DFT results

Sc2ZnIn in P4/mmm was studied in r2SCAN, where its energy width ΔE of the hyperbolic window equals 0.00 eV and its average interband contribution to Im(ε) in the 800–2500 nm range equals 19.
La₂Pd₄Zn₃Ga in P4̄m2 was studied in r2SCAN, where its energy width ΔE of the hyperbolic window equals 0.00 eV and its average interband contribution to Im(ε) in the 800–2500 nm range equals 42.